{"formula": "SrZn2O3", "sg": "Pmn21", "case": "temperature: 300", "xc": "r²SCAN", "lattice thermal conductivity along c at 300 K by the Boltzmann equation in r2SCAN [W/(m K)]": 5.58}
{"formula": "Ta2Te2S", "sg": "P21/m", "xc": "r²SCAN", "formation energy [eV/atom]": -0.6}
{"formula": "KErTe2", "sg": "R-3m", "case": "temperature: 300, mass of: K, mass: 133.0", "xc": "Boltzmann equation in r²SCAN, with K's mass set to 133", "share of the lattice thermal conductivity that is tunnelling between modes at 300 K by the Boltzmann equation in r2SCAN, with one element's mass changed [%]": 3.24, "share of the heat-carrying phonons' scattering that is by four-phonon collisions at 300 K by the Boltzmann equation in r2SCAN, with one element's mass changed [%]": 12.1, "free path beyond which half of the heat is carried at 300 K by the Boltzmann equation in r2SCAN, with one element's mass changed [nm]": 14.8, "lattice thermal conductivity along a at 300 K by the Boltzmann equation in r2SCAN, with one element's mass changed [W/(m K)]": 2.34, "lattice thermal conductivity along b at 300 K by the Boltzmann equation in r2SCAN, with one element's mass changed [W/(m K)]": 2.34, "lattice thermal conductivity along c at 300 K by the Boltzmann equation in r2SCAN, with one element's mass changed [W/(m K)]": 1.45}
{"formula": "NaGaTeSe", "sg": "I212121", "xc": "G0W0 with spin-orbit coupling", "calculated band gap [eV]": 3.0}
{"formula": "TiNb5C5", "sg": "C2/m", "xc": "anisotropic Eliashberg theory in r²SCAN", "superconducting temperature by anisotropic Eliashberg theory in r2SCAN, with any correction for spin-orbit coupling [K]": 2.1}
{"formula": "NaPb4S5", "sg": "I4/m", "xc": "r²SCAN+rVV10", "formation energy [eV/atom]": -0.7}
{"formula": "Ag2ZnSiTe4", "sg": "I-4", "xc": "AMSET without the carriers' screening of phonons (r²SCAN's bands fitted to HSE06's, with spin-orbit coupling)", "Seebeck coefficient with 10¹⁹ electrons per cm³ at 900 K by AMSET [μV/K]": -376, "rate at which polar phonons scatter electrons in the pure crystal at 900 K [per ps]": 89.6}
{"formula": "double perovskite strontium aluminum tantalate", "sg": "Fm-3m", "xc": "r²SCAN0", "static dielectric constant": 22, "lab value": "static permittivity = 12"}
{"formula": "Mg2VO3", "sg": "I4/mmm", "case": "temperature: 300", "xc": "Boltzmann equation in r²SCAN+U", "mean width of the phonons, as a share of their frequency, at 300 K by the Boltzmann equation in r2SCAN+U [%]": 0.76, "share of the lattice thermal conductivity that is tunnelling between modes at 300 K by the Boltzmann equation in r2SCAN+U [%]": 0.93}
{"formula": "MgFe4", "sg": "I4/m", "xc": "r²SCAN", "volume [Å³/atom]": 13}
{"formula": "Ni3Cu13", "sg": "C2/m", "xc": "r²SCAN, for the best-conducting or the mean polarisation", "remark": "above a zero of ε1 at 4.72 eV that is too damped to count", "energy of the lowest plasmon for the best-conducting or the mean polarisation [eV]": 10.52}
{"formula": "Ba3GeO5", "sg": "I4/mcm", "xc": "r²SCAN0", "calculated least direct gap [eV]": 5.80, "density [g/cm³]": 6.10, "energy above competing phases [meV/atom]": -10, "lab value": "Ba3GeO5 (tetragonal): density = 5.79 g/cm³"}